| Formula | Space group | System | Method | Remark | Result |
|---|---|---|---|---|---|
| monoclinic HfO2 | - | W(Hf)–V(O), lowest formation energy configuration for each q | HSE06 hybrid DFT | the supercell may bias an open shell's anisotropy; not checked against measurements | lowest principal elastic dipole moment at charge -1 and EF = Ev (positive sign: defect expands the lattice) -6.1 eV; middle eigenvalue of the elastic dipole tensor, charge state -1, EF at the valence band maximum (positive for lattice expansion) -1.8 eV; maximum principal elastic dipole, charge -1, EF − E_VBM = 0 (positive for expansion) 3.8 eV |
| a shorted capacitor of wurtzite Al0.67Sc0.33N (0001) between Rh(111) electrodes | - | 8 cation planes thick, ordered alloy with zigzag chains of the rarer cation, fcc Rh strained to fit the film, abrupt single-domain model | r2SCAN+rVV10 | not checked against measurements | normalized out-of-plane polarization P/P_bulk in the middle of the film 100 % |
| NH2/NH-terminated amorphous Si3N4 (4.3 NH2/nm², 4.3 NH/nm²) | - | reaction N-H* + SiHCl3 → N-SiCl3* + H2, 1.16 nm² surface unit cell | ωB97M-V//r2SCAN+rVV10 | r2SCAN+rVV10 missed its lab check on barriers; includes a surface proton's move; its edge-sharing tetrahedra may be unusually reactive; one patch of a glass that a learned potential made; other bonds change too; the slab has a lower form | activation energy Ea referenced to the adsorbed state 1.09 eV |
| polar Pca2₁ Hf0.5Zr0.5O2 containing Ca on 3.12% of cation sites together with compensating O-site vacancies on 1.56% of O sites | - | (111) film, biaxial strain ε = -1%, one Zr16Hf15CaO63 quasirandom cell, lowest-lying unconstrained +P to −P path found, 32 f.u. | DFT-LDA | not checked against measurements | activation barrier for ferroelectric switching 40.6 meV per formula unit |
| the gas-phase dissociative ionization e⁻ + Cr(OH)2 → Cr(OH) + OH⁺ + 2 e⁻ | - | - | r2SCAN-D4//ωB97X-D3(BJ) | not checked against measurements | 0 K thermochemical threshold energy 17.04 eV |
| the reaction AlH3(N(CH3)3)* → AlH3* + N(CH3)3* on Ir(111) precovered with 11.6 F per nm² | - | 1.03 nm² cell | r2SCAN+rVV10//rev-vdW-DF2 | the same calculation in rev-vdW-DF2 missed its lab check on clean surfaces' barriers; it may split as it lands; only an estimate, as no saddle converged | intrinsic activation energy of the surface step, from the adsorbed reactant 3.23 eV |
| layered hexagonal AlN (layers constrained to be planar) with 8.33% of all cations replaced by La, exclusively in alternate basal planes | - | fully relaxed Al44La4N48 supercell | DFT-LDA | not checked against measurements | lattice parameter a 3.389 Å; unit-cell edge c 4.193 Å |
| diffusion of the Si vacancy along the coincidence interface of tetragonal MoSi2(110) with N-terminated wurtzite AlN(000-1) | - | matched at 4:9 surface cells, rotated by 0.1°, AlN strained by -2.8% and -3.1% | RPBE | the same calculation in r2SCAN missed its lab check; an idealized interface | migration barrier along [-111] 1.07 eV; migration activation energy in-plane, at right angles to [-111] 1.55 eV; excess migration barrier over bulk for the easiest direction 0.54 eV; migration barrier in the easiest direction minus the bulk's, plus the segregation energy -0.75 eV |
| loss of NH2 from AlH(NH2) to give AlH in the gas phase | - | - | r2SCAN-D4//ωB97X-D3(BJ) | not checked against measurements | BDE at 0 K 3.26 eV |
| InGaZnO4 quenched into the amorphous state at 270 K ps⁻¹ | - | H atom (of a hydroxyl; nearest O at 0.966 and 2.48 Å; its O has Ga at 2.05 Å (which has 5 O), Ga at 2.10 Å (5 O), Zn at 2.18 Å (4 O)) at interstitial H (charge -1; as a hydroxyl; nearest metals Ga at 2.5 Å, Ga at 2.6 Å, Zn at 2.6 Å, Ga at 2.8 Å and Zn at 2.9 Å) | HSE06 on r2SCAN geometries | such values missed their lab check, which had only other elements; a learned potential made the glass; it may ionize in a larger cell; metals trap two of the electrons, and in HSE06 such forms are almost never as stable as charge +1 | ²H C_Q 0.302 MHz; electric field gradient asymmetry parameter 0.04 |
| antiparallel SnSe2 homobilayer with the stacking sequence AbC AcB | - | anion sites in capitals, lowest plane first, at a biaxial strain of -2% | optB86b-vdW | not checked against measurements; sensitive to the choice of valence shells | vdW gap d_vdW (atomic plane to atomic plane) 2.980 Å |
| the Σ33 (225)[1-10] symmetric tilt grain boundary in fcc Au | - | - | r2SCAN meta-GGA | a lower structure may exist; may depend on the cell's size | site-to-nucleus distance of the largest interstitial site 2.25 Å |
| ScCl2* → ScCl* + Cl* on Al/Sc-terminated Al3Sc(111) | - | - | harmonic transition-state theory on RPBE//rev-vdW-DF2 | - | log10(kf/s⁻¹) at 200 °C 3.0; log10(kf/s⁻¹) at 300 °C 4.7; log10(kf/s⁻¹) at 400 °C 5.9; log₁₀(k_−1/s⁻¹), reverse step, per site with θ = 1 for each reacting adsorbate, T = 300 °C 12.5 |
| dimerized Ge(100)-(2×1) surface saturated with one H atom per dimer atom | - | SnCl4 adsorbed, 1.28 nm² surface unit cell | rev-vdW-DF2//r2SCAN+rVV10 | not checked against measurements | energy change on adsorption of the intact molecule (negative if bound) -0.37 eV |
| the aqueous conversion of [NbO(NO3)(OH)2(H2O)2] (distorted octahedral, singlet, ligand bound by 1 O) to [NbO(NO3)(OH)2(H2O)] (octahedral, singlet, ligand bound by 2 O) | - | balanced by liquid water; ligand, in any protonation state: nitrate | r2SCAN-D4/SMD//B3LYP-D4 with no outer waters | not checked against measurements | Gibbs energy change under standard-state conditions at 25 °C 0.5 kJ mol⁻¹ |
| amorphous-phase Ga2O3 | - | Ga atom (bonded to 5 O; 3.22 Å from the defect) at an O vacancy holding two H (charge +2; as one H on metal and a hydroxyl; the missing O was bonded to 3 Ga; nearest metals Ga at 1.8 Å, Ga at 1.9 Å, Ga at 2.2 Å, Ga at 2.8 Å and Ga at 2.9 Å) | r2SCAN meta-GGA | such values missed their lab check; a learned potential made the glass | C_Q(⁷¹Ga) -8.1 MHz; electric field gradient asymmetry parameter 0.58 |
| third intermediate in the aqueous cleavage of the Si-O bond of SiF3-OSiH3 (a cluster model of SiO2) by water (helped by H2PO4⁻) | - | 3 further explicit waters, etchant at 1 mol/L, associative path; at this point: adduct | B3LYP-D4/C-PCM | - | distance between the central Si and the leaving O 1.889 Å |
| WCl5 adsorbed on α-cristobalite SiO2(101) with 2.4 –OSi(CH3)3 and 2.4 –OH per nm² | - | molecular adsorption, coverage 0.61 nm⁻² | r2SCAN+rVV10 | not checked against measurements; distant slab atoms move, so it may depend on the cell's size; one of several forms of this termination | E_slab+ads − E_slab − E_ads,free -0.89 eV |
| polar Pca2₁ ZrO2 containing Al on 6.25% of cation sites together with compensating O-site vacancies on 1.56% of O sites | - | (001) film, -1% biaxial strain, one Zr30Al2O63 SQS | r2SCAN+rVV10 | - | mean Born effective charge on Al atoms 3.38 e; mean Born effective charge on Zr atoms 5.33 e; mean Born effective charge on O atoms -2.64 e |
| gas-phase ion-pair formation e⁻ + InMeF → InMe⁺ + F⁻ + e⁻ | - | - | r2SCAN-D4//ωB97X-D3(BJ) | not checked against measurements | 0 K thermochemical threshold energy 7.84 eV |
| TiN(001)/amorphous HfO2/TiN(001) with an excess of 5.2 O atoms nm⁻² | - | Hf atom (bonded to 7 O at 2.07 to 2.24 Å and 1 N at 2.73 Å; bonded to the added O; 2.6 Å into the amorphous HfO2 from the electrode's outer plane) at interstitial O (1.8 Å into the amorphous HfO2 from the electrode's outer plane) in a stack | r2SCAN ΔSCF | atoms' shifts narrowly missed their lab check; one small model of the interface; the stack has a lower, rebuilt form; includes a wider rearrangement of the stack; atoms move off their sites; the oxide's binding energies are probably too high | EB^F(Hf 4f, solid) − EB^V(Hf 4f, HfF4 gas) -9.02 eV |
| gaseous (benzene)(1,3-cyclohexadiene)ruthenium (Ru(C6H6)(chd)) | - | Ru atom (bonded to 10 C), isolated molecule | RPBE ΔSCF on r2SCAN+rVV10 geometries | its lab check passed, but lacked some of these elements; less sure for a transition metal in a compound | core-level Ru 3d5/2 binding-energy shift (relative to Ru bonded to 10 C in gaseous RuCp2) -0.37 eV |
| two-atom system of uncharged Fe and Ag in free space | - | lowest state found, positive when the dipole vector (− to +) points toward Ag | scalar-relativistic r2SCAN | - | electric dipole moment μ(r = 1.3 Å) -0.10 D; electric dipole moment μ(r = 1.4 Å) -0.55 D; electric dipole moment μ(r = 1.5 Å) 0.15 D; electric dipole moment μ(r = 1.6 Å) 0.01 D; electric dipole moment μ(r = 1.8 Å) -0.25 D; electric dipole moment μ(r = 2 Å) -0.31 D |
| alpha-Al2O3 | R-3c | Sb on Al's site | DD-RSH-CAM | - | most positive stable charge 2 e; lowest stable charge state -4 e |
| 0.25 ML O(hcp)/Ru(0001)-(2×2) | - | Si atom (bonded to 3 Cl and Si) of intact adsorbed Si2Cl6, 0.99 nm⁻² coverage | PBEsol ΔSCF on r2SCAN+rVV10 geometries | not checked against measurements; at best metastable, as a reacted form is lower | Si 2p3/2 XPS chemical shift vs. Si bonded to 3 Cl and Si in Si2Cl6 vapor with the adsorbate-free substrate's work function added -2.21 eV |
| gaseous V(SiH3)Cl3 | - | name: trichloro(silyl)vanadium | ωB97M-V//ωB97X-D3(BJ) | - | cation relaxation energy (E_rearranged − E_neutral geometry) -1.55 eV; E(anion//anion) − E(anion//neutral) -0.63 eV |
| In-Ga-Zn oxide (amorphous, 5:1:3 metal atomic ratio) | - | H atom (of a hydroxyl; nearest O at 1.082 and 1.38 Å; its O has Ga at 1.95 Å (which has 4 O), Zn at 1.96 Å (4 O), In at 2.43 Å (5 O)) at interstitial H (charge -1; as a hydroxyl; nearest metals Zn at 2.4 Å, Ga at 2.5 Å, In at 2.6 Å, In at 2.7 Å and In at 2.8 Å) | HSE06 on r2SCAN geometries | such values missed their lab check, which had only other elements; a learned potential made the glass; metals trap two of the electrons, and in HSE06 such forms are almost never as stable as charge +1 | ²H C_Q 0.064 MHz; electric field gradient asymmetry parameter 0.15 |
| amorphous oxide of In and Zn in the atomic ratio 1:1 | - | Zn atom (bonded to 4 O at 1.93 to 2.01 Å) (the higher in coupling of 2 such), quenched sample no. 2, free of defects | HSE06 on r2SCAN geometries | such values missed their lab check; a learned potential made the glass | electric quadrupole interaction constant C_Q(⁶⁷Zn) 19.7 MHz |
| gaseous Zr(NMe2) | - | name: (dimethylamido)zirconium | r2SCAN-D4//ωB97X-D3(BJ) | not checked against measurements; not a one-electron transition, so may not be a spectrum's first strong band | VDE of the anion 0.62 eV |
| reaction NbH2(Cp)* → NbH(Cp)* + H* on Si-terminated NbSi2(10-12) | - | - | r2SCAN+rVV10//rev-vdW-DF2 | this method puts whole depositions too far uphill; the surface itself rearranges | ΔE_rxn (species adsorbed separately) -0.32 eV |
| bare TiN(100) surface | - | reaction MoF6 → MoF5* + F* (dissociative adsorption), surface cell area 1.16 nm² | r2SCAN+rVV10 | this method missed its lab check on barriers; a higher saddle may lie on the way; a structure isn't fully relaxed; its electronic state is in doubt; the path was followed in a higher electronic state | Ea (relative to the adsorbed state) 0.71 eV; ETS − E(separated reactants) -4.56 eV; ΔE‡_rev 2.51 eV |
| Ca/Si co-substituted wurtzite GaN with cation-site fractions of 25% Ca and 25% Si | - | zero pressure, single Ga24Ca12Si12N48 SQS realization, lowest switching path found with all atoms free to move independently, 48 f.u. | r2SCAN+rVV10 | - | transition-state cell volume normalized per cation site 24.46 Å3; lattice parameter ratio c/a of the transition-state structure 1.585; calculated Eg (at the transition state) 1.43 eV |